Calculated properties

r²SCAN+rVV10 gives MoGeSi [P4/nmm] an atomic volume of 14.1 Å³/atom.